Formula	Symmetry	Theory	Result
tetragonal PtCu6	I4/mmm	HSE	average DOS within approximately ±0.4 eV of the Fermi level 0.248 states/eV per atom
orthorhombic Na2CdCl4	Cmmm	vdW-DF-C09	computed energy band gap 4.0 eV